{"formula": "bare W(110) versus amorphous Si3N4 with 4.3 NH2 and 4.3 NH per nm²", "case": "initial uptake of HfCl4 after the inhibitor N,N-dimethylaniline (100 Pa; a full layer wherever it stays), precursor at 10 Pa", "xc": "transition-state theory on rev-vdW-DF2//r2SCAN+rVV10 (no better than guessing on published processes)", "remark": "this method missed its lab check on sticking probabilities; first steps on ideal surfaces, not a film's selectivity; one patch of a glass that a learned potential made; the limits are for a further step that takes 1 s or no time; the slab has a lower form; this approach missed its lab check on selectivity; uptake on Si3N4 may be too high; uptake on W(110) may be too low", "lower limit of log_10[R_uptake(W(110))/R_uptake(Si3N4)] at 150 °C": -10.2, "lower limit of log_10[R_uptake(W(110))/R_uptake(Si3N4)] at 250 °C": -11.7, "lower limit of log_10[R_uptake(W(110))/R_uptake(Si3N4)] at 350 °C": -12.7, "upper limit of the log10 uptake-rate ratio W(110)/Si3N4 at 150 °C": 0.0, "upper limit of the log10 uptake-rate ratio W(110)/Si3N4 at 250 °C": -0.2, "upper limit of the log10 uptake-rate ratio W(110)/Si3N4 at 350 °C": -0.6}